compound, symmetry, system, method, surface energy σ [J/m2]
YMgZn₂, Fm3̄m, (211) surface, DFT (r2SCAN), 1.29
Li₄ZnGa₂, R3m, (202̄5) surface, DFT (r2SCAN), 0.79
TaCr₂, Fd3̄m, "(211) surface, spin-restricted", DFT (LDA), 3.77
Cs₂TlP₇, Cm, (131̄) surface, r2SCAN+rVV10, 0.27
Sn3SbTe2, Immm, (105) surface, r2SCAN+rVV10, 0.38
Ti₂GeN, P6₃/mmc, (101̄0) surface, DFT (r2SCAN), 1.47
MgGe₃P₂, I4̄m2, (116) surface, DFT (r2SCAN), 0.80
Pb₂GeO₆, P321, (101̄2) surface, DFT (r2SCAN), 1.06
ScGaNb₂O₈, Cm, (010) surface, DFT (r2SCAN), 0.92
BiAl₂SbP₂TeS₈, P1, (001) surface, r2SCAN+rVV10, 0.11
CdZnGeSe₄, I4̄, (211) surface, DFT (r2SCAN), 0.42
Gd₅Y₃O₁₂, I2₁2₁2₁, (111) surface, DFT (r2SCAN), 1.03